Computed values

| formula | space group | case | theory | volumetric change [%] |
|---|---|---|---|---|
| YbSnWO6 | P4mm | at 6 GPa | PBEsol | -3.086 |
| W2Mo2S3Se5 | P3m1 | at 2 GPa | PBE+D3(BJ) | -3.334 |
| LaScAl2O6 | P4/mmm | at 10 GPa | PBE | -4.515 |
| MoN$_2$Zr | P-3m1 | at 5 GPa | PBEsol | -1.606 |
| Cu4TiS4 | I-42m | at 10 GPa | PBEsol | -8.236 |
| VNb3N4 | R-3m | at 16 GPa | PBE | -4.619 |
| Si6CGe5 | P3m1 | at 4 GPa | PBE | -4.371 |
| ZrAgTeSe | R3m | at 2 GPa | PBEsol | -2.558 |